{"compound": "β-Ga2O3 (C2/m) with V on 1.67% of the Ga sites (6.3×10²⁰ cm⁻³)", "system": "periodic array of neutral dopants, site beside 6 O, at the undoped r2SCAN lattice, no spin-orbit coupling", "method": "LAK on r2SCAN geometries", "remark": "not checked against measurements", "mean energy of the second-lowest majority-spin V d level in the conduction band (above the valence band edge) [eV]": 5.84, "bottom of the second-lowest majority-spin V d level in the conduction band (above the valence band edge) [eV]": 5.57, "top of the second-lowest majority-spin V d level in the conduction band (above the valence band edge) [eV]": 6.21, "filling of the second-lowest majority-spin V d level in the conduction band [%]": 0.0, "share on V of the second-lowest majority-spin V d level in the conduction band [%]": 48}
{"compound": "InGaZnO4 (R3m) with V on 11.1% of the In sites (1.4×10²¹ cm⁻³)", "system": "crystal with Ga and Zn in separate layers, periodic array of neutral dopants, at the undoped r2SCAN lattice, site symmetry m, no spin-orbit coupling", "method": "TASK on r2SCAN geometries", "remark": "not checked against measurements; another form is close in energy, and other methods may prefer it; the relaxation didn't fully converge", "mean energy of the second-lowest majority-spin V d level in the conduction band (above the valence band edge) [eV]": 5.13, "bottom of the second-lowest majority-spin V d level in the conduction band (above the valence band edge) [eV]": 4.92, "top of the second-lowest majority-spin V d level in the conduction band (above the valence band edge) [eV]": 5.29, "filling of the second-lowest majority-spin V d level in the conduction band [%]": 0.0, "share on V of the second-lowest majority-spin V d level in the conduction band [%]": 63}